Computed values

gaseous SiCl3(NiPr2), name: trichloro(diisopropylamino)silane | G0W0@ωB97X-D3(BJ)//ωB97X-D3(BJ) (remark: not checked against measurements) | ionisation energy of occupied level 20, counted from the highest, degenerate levels grouped: 20.3 eV | ionisation energy of occupied level 21, counted from the highest, degenerate levels grouped: 22.6 eV | ionisation energy of occupied level 22, counted from the highest, degenerate levels grouped: 23.8 eV | ionisation energy of occupied level 23, counted from the highest, degenerate levels grouped: 25.1 eV | ionisation energy of occupied level 24, counted from the highest, degenerate levels grouped: 25.2 eV | ionisation energy of occupied level 25, counted from the highest, degenerate levels grouped: 26.1 eV